DFT results

r²SCAN+D3(BJ) gives a neutral Se-on-Te antisite (next to 1 Hf and 2 Ta) in HfTaSe2Te2 in P-1 (24-atom cell) a density of states within about 0.4 eV of the Fermi energy of 0.435 states/eV per atom.
DFT-HSE06 gives monoclinic ZrV₆Mn₂ in C2/m, #12 (remark: doubtful: it includes the strain energy of another functional's geometry) a ΔHf of 0.29 eV per atom.
PET-OMat-S (machine-learned potential) gives the (0001) surface of trigonal NiCu₂ in P-3m1, #164 (18.4 Å thick layer) a surface formation energy of 1.55 J/m2.
DFT-r2SCAN gives tetragonal Sc₄IrPd₃ in P4/mmm, #123 a lattice parameter a of 3.209 Å and a lattice constant c of 13.60 Å.
DFT-r2SCAN gives monoclinic HfZr₂O in C2/c, #15 an average distance between Zr and its 2 nearest neighbours of 2.272 Å and an average distance between Hf and its 2 nearest neighbours of 2.233 Å.
M06-SX gives an As_Ga⁰ center (next to 4 P) in orthorhombic Ga₆P₄SbAs in C222, #21 (48-atom host supercell) a calculated widest gap in the density of states around EF of 0.993 eV and a calculated E_gap (HOMO-LUMO) of 0.993 eV.
SevenNet-0 (machine-learned potential) predicts that BaIrPtO6 in P312 has a lowest q = 0 optical phonon frequency ν_opt (minus sign if imaginary) of 83.38 cm-1.
r²SCAN+rVV10 predicts that the (100) surface of BaAg5Zn2 in Immm (10.4 Å film) has a WF of 3.45 eV.
HISS predicts that the (11-20) surface of hexagonal Sc₄GaAlN₂ in P-6m2, #187 (4.8 Å thick layer) has a calculated energy band gap of 0.00 eV.
DFT-r2SCAN predicts that the (100) surface of BeZnSn2As4 in I-42m (5.8 Å film) has a calculated energy band gap of 0.00 eV.
DFT (LDA) gives the (001) surface of orthorhombic La₂PtPd₂ in Immm, #71 (12.1 Å thick layer) (remark: doubtful: it includes the strain energy of another functional's geometry) a surface formation energy of 1.59 J/m2.
rSCAN gives a V_Al⁰ center in cubic Pt₇Al in Fm-3m, #225 (32-atom simulation cell, Al-rich chemical potentials) (remark: doubtful: it includes the strain energy of another functional's geometry) an E_form of 2.82 eV.
DFT-HSE06 predicts that the (100) surface of monoclinic CoTi₂S₄ in C2/m, #12 (11.0 Å thick layer) (remark: doubtful) has a WF of 2.85 eV.
optB88-vdW gives monoclinic K₂PdCdHgCl₈ in Cm, #8 (remark: doubtful: it includes the strain energy of another functional's geometry) a ΔHf of -1.31 eV per atom.
r²SCAN+D3(BJ) gives a V_S⁰ center (site 3 of 6) in monoclinic MoReS₃Se in Cm, #8 (relative to the pure elements, supercell of 24 atoms) an E_form of 1.80 eV.
DFT-PBEsol predicts that Se substituting for P in Zn2SnSiP4 in I-4 (1 in 16) has a calculated widest gap in the density of states around EF of 0.911 eV and a calculated E_gap (HOMO-LUMO) of 0.000 eV.